Simulation summary

At the transition-state theory on r²SCAN+rVV10 level, the reaction O-H* + AlCl3 → O-AlCl2* + HCl (first ligand exchange) on hydroxylated monoclinic HfO2(001), with 7.6 bridging OH per nm² (1.06 nm² cell) (remark: this method missed its lab check on barriers) shows a lg(k/s⁻¹), adsorbed state → TS, at 100 °C of 1.3, a lg(k/s⁻¹), adsorbed state → TS, at 200 °C of 3.7, a lg(k/s⁻¹), adsorbed state → TS, at 300 °C of 5.2 and a lg(k/s⁻¹), adsorbed state → TS, at 400 °C of 6.3. At the transition-state theory on r²SCAN+rVV10 level, the etch step (*N)SiF3 + Cl(g) → *N• + SiClF3(g) (Cl• breaking the last Si-N back bond, from the Si side; once the site has reacted with 2 HF) on amorphous Si3N4 with 4.3 F and 4.3 NH per nm² (four-coordinate silicon site, initial bond distances 1.57, 1.58 and 1.58 Å to fluorine and 1.67 Å to nitrogen, 1.16 nm² cell) (remark: this method missed its lab check on barriers; a higher saddle may lie on the way; its edge-sharing tetrahedra may be unusually reactive; one patch of a glass that a learned potential made; one site of one small amorphous model; semilocal DFT tends to lower or remove radicals' barriers; the products lie above the transition state; the surface is metastable, as it has a lower form) shows a log10 of the rate coefficient in s⁻¹ for crossing the activation barrier from the adsorbed state, 25 °C of -5.7, a log10 of the rate coefficient in s⁻¹ for crossing the activation barrier from the adsorbed state, 250 °C of 2.2 and a log10 of the rate coefficient in s⁻¹ for crossing the activation barrier from the adsorbed state, 600 °C of 6.4. At the transition-state theory on HSE06-D3(BJ)//r²SCAN+rVV10 level, the etch step (*Ge)(*GeH)2GeF + HF(g) + H2O(g) → (*GeH)2GeF2 + *GeH + H2O(g) (HF breaking the Ge-Ge back bond, with H2O as the proton's relay) on Ge(110), with one H on each top Ge atom (1.36 nm² cell) (remark: r2SCAN+rVV10 missed its lab check on barriers; a higher saddle may lie on the way; a lower path may exist) shows a log₁₀[k(25 °C)/s⁻¹] for reaction from the adsorbed complex of -21.1, a log₁₀[k(250 °C)/s⁻¹] for reaction from the adsorbed complex of -7.3 and a log₁₀[k(600 °C)/s⁻¹] for reaction from the adsorbed complex of 0.0. At the transition-state theory on r²SCAN+rVV10 level, the reaction NH2* → NH* + H* (ligand's decomposition on a metal; following NH3 → NH2* + H) on unpassivated Cu(111) surface (0.88 nm² surface cell) (remark: not checked against measurements) shows a lg(k/s⁻¹) at 100 °C of -3.8, a lg(k/s⁻¹) at 200 °C of -0.3, a lg(k/s⁻¹) at 300 °C of 2.1 and a lg(k/s⁻¹) at 400 °C of 3.7. According to transition-state theory on rev-vdW-DF2//r²SCAN+rVV10, the reaction O-H* + Mn(MeCp)(CO)3 → O-Mn(CO)3* + MeCpH (first ligand exchange) on SiO$_{2}$(101) surface (α-cristobalite) bearing 4.9 OH/nm² as single silanols (1.63 nm² surface cell) (remark: r2SCAN+rVV10 missed its lab check on barriers; a higher saddle may lie on the way; the products lie above the transition state) has a lg(k/s⁻¹), adsorbed state → TS, at 100 °C of -13.6, a lg(k/s⁻¹), adsorbed state → TS, at 200 °C of -7.9, a lg(k/s⁻¹), adsorbed state → TS, at 300 °C of -4.2 and a lg(k/s⁻¹), adsorbed state → TS, at 400 °C of -1.6. At the transition-state theory on HSE06-D3(BJ)//r²SCAN+rVV10 level, the reaction O-H* + GeH4 → O-GeH3* + H2 (first ligand exchange) on (0001) surface of α-Al$_{2}$O$_{3}$, hydroxylated with 15.3 bridging OH per nm² (1.37 nm² supercell) (remark: r2SCAN+rVV10 missed its lab check on barriers) shows a log10(k$_{f}$/s⁻¹) at 300 °C starting from the adsorbed pre-reaction complex of -6.8 and a log10(k$_{f}$/s⁻¹) at 400 °C starting from the adsorbed pre-reaction complex of -4.2. According to transition-state theory on rev-vdW-DF2//r²SCAN+rVV10, the reaction O-H* + Sn(hmds)2 → O-Sn(hmds)* + SiMe3(NHSiMe3) (first ligand exchange; hmds = bis(trimethylsilyl)amido) on hydroxylated rutile SnO2(110), with 4.7 terminal OH and 4.7 bridging OH per nm² (1.29 nm² cell) (remark: r2SCAN+rVV10 missed its lab check on barriers; crowded by its periodic images; other bonds change too; sensitive to the slab's thickness) has a lg(k/s⁻¹), adsorbed state → TS, at 100 °C of 10.2, a lg(k/s⁻¹), adsorbed state → TS, at 200 °C of 10.7, a lg(k/s⁻¹), adsorbed state → TS, at 300 °C of 11.0 and a lg(k/s⁻¹), adsorbed state → TS, at 400 °C of 11.2. According to transition-state theory on HSE06-D3(BJ)//r²SCAN+rVV10, the reaction O-H* + AlCl3 → O-AlCl2* + HCl (first ligand exchange) on hydroxylated wurtzite-structure ZnO(10$\bar{1}$0) slab with 3.0 on-top OH, 3.0 bridging OH and 3.0 H$_{2}$O per nm² (1.34 nm² surface cell) (remark: r2SCAN+rVV10 missed its lab check on barriers; other bonds change too; the products lie above the transition state) has a lg(k/s⁻¹), intermediate → TS, at 100 °C of 3.8, a lg(k/s⁻¹), intermediate → TS, at 200 °C of 5.8, a lg(k/s⁻¹), intermediate → TS, at 300 °C of 7.2 and a lg(k/s⁻¹), intermediate → TS, at 400 °C of 8.2. At the transition-state theory on rev-vdW-DF2//r²SCAN+rVV10 level, the reaction Si3H8(g) → Si2H5* + SiH3* (dissociative adsorption; Si2H5 goes to the Si adatom and SiH3 to the Si rest atom) at an adatom and the nearest rest atom (bare Si and bare Si) on Si(111)-(2×2) with adatoms, clean (1.54 nm² supercell) (remark: r2SCAN+rVV10 missed its lab check on barriers) shows a log10(k$_{f}$/s⁻¹) at 800 °C starting from the adsorbed pre-reaction complex of 9.6 and a log10(k$_{f}$/s⁻¹) at 1000 °C starting from the adsorbed pre-reaction complex of 10.0.